Calculated properties

[WC] ordered Zn₀.₅Hg₀.₅O (C2/c): theoretical lowest direct bandgap = 0.883 eV
[r2SCAN meta-GGA] CsRbSbF₅ (Amm2), +0.8% equibiaxial strain in (100): theoretical lowest direct bandgap = 5.379 eV
[HSE06@PBE] calcite-type gallium borate (R-3c), [0001] axis strained uniaxially by -1.6%: theoretical lowest direct bandgap = 6.144 eV
[r2SCAN+D3(BJ)] Al₂S₃ (aluminum sulfide) (C2/m), under biaxial strain of -3% in the (001) plane, other dimensions fixed: theoretical lowest direct bandgap = 2.761 eV [measured: unstrained Al2S3 (P61): band gap = 4.1 eV]
[WC] Rb4I3BrF4 (Amm2), +1.5% uniaxial strain along [001], other dimensions held: theoretical lowest direct bandgap = 1.497 eV
[HSE06 hybrid DFT] K2LiSb (R3m): theoretical lowest direct bandgap = 1.076 eV, orientationally averaged effective hole mass (harmonic average) = 0.414 m_0
[TPSSh] barium magnesium antimonide BaMg₂Sb₂ (I4/mmm): theoretical lowest direct bandgap = 1.207 eV
[HSE06 hybrid DFT] tetragonal zircon bismuth vanadate (I4₁/amd), ε = +1.6% along [100], all other strain components zero: theoretical lowest direct bandgap = 3.977 eV, strain energy = 1.958 meV/atom, uniaxial stress σ (positive in tension) = 2.633 GPa